Calculated properties

## orthorhombic Fe<sub>3</sub>Co<sub>3</sub>Ga<sub>2</sub> (space group Pmmm)
PBEsol+DMFT at 600 K with a fixed double counting results
proportion of states on the magnetic ions at the poorer edge of the DMFT band gap, defined as 0 if the gap is absent or set by a broad band: 0.00 %
mean persistent Fe moment (DMFT): 2.01 Bohr magnetons

## rhombohedral InAsTe<sub>3</sub> (space group R3m)
a fit to the RPA's screening (on r²SCAN's bands) results
inverse range of the dielectric screening: 1.19 Å⁻¹

## tetragonal Fe<sub>8</sub>Pt (space group I4/mmm)
DFT-r2SCAN results
magnetic moment per atom: 2.49 μB/atom

## hexagonal Y<sub>2</sub>Fe<sub>5</sub>Ni<sub>3</sub>B<sub>2</sub> (space group P6mm)
DFT-r2SCAN results
shear modulus: 87 GPa
Young's modulus (Y): 219 GPa

## BaGa2GeSe6 (space group P1), gap: HSE06, wavelength: 589, thickness: 500
r²SCAN with independent particles and HSE06's gap, at long wavelengths results
static refractive index in the independent-particle approximation: 2.53
long-wavelength birefringence in the independent-particle approximation: 0.078

## trigonal Sr<sub>2</sub>GeO<sub>4</sub> (space group P-3m1)
AFQMC on cohesion (against r²SCAN) results
ΔE<sub>coh</sub> (AFQMC − DFT): -0.03 eV per atom

## orthorhombic ZrMoO<sub>4</sub> (space group Cmmm)
DFT-r2SCAN results
theoretical density: 5.71 g/cm^3
energy relative to competing phases: 136 meV per atom
crystal binding energy relative to isolated atoms: 6.57 eV per atom
Fermi-level density of states: 0.19 per eV per atom

## MnCo7 (space group Im-3m)
DFT-r2SCAN results
shear modulus: 108 GPa
Young's modulus (Y): 273 GPa

## CePtBi (space group F-43m)
DFT-r2SCAN results
theoretical density: 11.16 g/cm^3
energy relative to competing phases: -85 meV per atom
crystal binding energy relative to isolated atoms: 5.10 eV per atom

## MnFe3 (space group P4/mmm)
DFT-r2SCAN results
formation enthalpy: 0.08 eV per atom

## Pt3Pb2Se2 (space group R-3m)
r²SCAN+rVV10 results
computed E<sub>g</sub>: 0.00 eV

## monoclinic BaLaF<sub>5</sub> (space group P2<sub>1</sub>/m)
r²SCAN+rVV10 results
computed E<sub>g</sub>: 6.97 eV

## rhombohedral BaNb<sub>2</sub>O<sub>3</sub>(AsO<sub>4</sub>)<sub>2</sub> (space group R-3m)
DFT-HSE06 results
computed E<sub>g</sub>: 3.65 eV

## tetragonal Pt<sub>5</sub>SnSi (space group P4/mmm)
r²SCAN+rVV10 results
bulk modulus: 234 GPa

## trigonal BaInSb (space group P3m1)
r²SCAN+rVV10 results
atomic volume: 35.8 A^3/atom

## triclinic Na<sub>4</sub>GeO<sub>4</sub> (space group P-1)
DFT-r2SCAN results
theoretical density: 3.14 g/cm^3
energy relative to competing phases: -123 meV per atom
crystal binding energy relative to isolated atoms: 4.05 eV per atom